DFT results

Formula  System  Theory  Remark  Result
isolated Mn atom adsorbed on a bare, distorted cubic TaN(100) slab  no reaction with the surface  PBEsol  the same calculation in r2SCAN+rVV10 missed its lab check; rests on an intact structure that is metastable against reacting with the surface; a soft, vacancy-free slab, unlike the real crystal  E_b = E_slab + E_atom − E_slab+atom 2.53 eV
non-crystalline In–Ga–Zn oxide with [In]:[Ga]:[Zn] = 2:1:2  In atom (bonded to 6 O; 3.63 Å from the defect) at interstitial H (charge -1; as H on metal; nearest metals Zn at 1.6 Å, Ga at 1.8 Å, In at 3.0 Å, Zn at 3.5 Å and In at 3.5 Å)  r2SCAN  such values missed their lab check, which had only other elements; a learned potential made the glass; usually not the lowest form at this charge; includes a lasting rearrangement of the glass; the sign means little, as η is near 1  indium-115 quadrupolar coupling C_Q 153 MHz; asymmetry parameter η of the electric field gradient tensor 0.94
aqueous conversion of [TiF(OH)(H2O)4]²⁺ (octahedral, singlet) to [TiF(OH)(H2O)5]²⁺ (pentagonal bipyramidal, singlet)  mass-balanced with liquid-phase water  r2SCAN-D4/SMD//B3LYP-D4 with no outer waters  not checked against measurements  standard ΔG at 25 °C 24.5 kJ mol⁻¹
a-InZnO (In:Zn = 1:5)  O atom (bonded to 2 In and 2 Zn; 3.29 Å from the defect) at interstitial H (charge -1; as H on metal; nearest metals Zn at 1.7 Å, Zn at 1.7 Å, In at 2.7 Å, In at 3.0 Å and Zn at 3.0 Å)  r2SCAN  not checked against measurements; a learned potential made the glass; usually not the lowest form at this charge; without the cell's charged background, about 0.2 eV higher per unit of positive charge; with the core hole its sign may differ  initial-state contribution to the O 1s binding energy shift from the average over O atoms in the defect-free film -0.01 eV; initial-state ΔBE(O 1s) vs. the same atom without the defect 0.22 eV
amorphous InGaZnO4 (a-InGaZnO4)  O atom (neighbours Ga at 1.85 Å (which has 3 O), Zn at 1.93 Å (4 O), In at 2.09 Å (6 O); 3.51 Å from the defect) at an O vacancy (charge +1; the missing O was bonded to 1 In, 1 Ga and 1 Zn; nearest metals Zn at 1.9 Å, Ga at 2.0 Å, In at 2.6 Å, Ga at 2.6 Å and In at 2.9 Å)  r2SCAN  a learned potential made the glass; it may ionize in a larger cell; this form is never the stable one in HSE06  s-orbital spin population in the atom's PAW sphere 0.003 electrons; p contribution to the atom's net spin in its projector augmented-wave (PAW) sphere 0.054 electrons
splitting of surface-bound HI into adsorbed hydrogen and iodine atoms on W(110)  -  harmonic transition-state theory on optB88-vdW//rev-vdW-DF2  the same calculation in rev-vdW-DF2 missed its lab check on barriers; the saddle is mainly another motion than the bond's breaking  200 °C forward rate constant, log10(k/s⁻¹) 12.5; 300 °C forward rate constant, log10(k/s⁻¹) 12.5; 400 °C forward rate constant, log10(k/s⁻¹) 12.6; log10 of the reverse rate constant in s⁻¹ at 300 °C, per site at unit coverages -7.5; log10 of the probability of reaction per surface impingement from the gas at 300 °C 0.0
Ru(0001)-p(2×2)-O (θ = 1/4, hcp sites)  C atom (bonded to 3 H and C) of intact adsorbed EtCOOH, 0.99 nm⁻² coverage  RPBE ΔSCF on r2SCAN+rVV10 geometries  its lab check passed, but had no case like this; the hole is probably overscreened in this small cell  binding energy of the C 1s photoemission line (zero at the Fermi level, calibrated using one measured line) 285.20 eV
a-InZnO (In:Zn = 5:1)  O atom (bonded to 3 In and 1 Zn; 3.01 Å from the defect) at an O vacancy (charge 0; the missing O was bonded to 3 In; nearest metals In at 1.9 Å, In at 2.5 Å, In at 2.5 Å, In at 3.1 Å and In at 3.3 Å)  LAK on r2SCAN geometries  such values missed their lab check; a learned potential made the glass; it may ionize in a larger cell  ¹⁷O C_Q -2.57 MHz